First-principles data

orthorhombic Mn2OF3 in No. 62 by r2SCAN+U => electron density of states mass 16 m_e, effective density of conduction states at 300 K 1.6e+21 per cm³, distance to the next conduction band of its spin 0.00 eV, hole mass 7.4 m_e, hole density of states mass 7.9 m_e, effective density of valence states at 300 K 5.6e+20 per cm³
starkeyite (MgSO4·4H2O) by DFT-HSE06 => calculated band gap 7.4 eV